HCHO(ads) on clean Mo(110), non-dissociative adsorption, θ = 0.89 nm⁻² by rev-vdW-DF2 -> shortest bond length between an O atom of the adsorbate and an Mo atom of the surface 2.08 Å